Co2Ti3Nb(PO4)6 (R3) / r2SCAN+U / bulk modulus B 131 GPa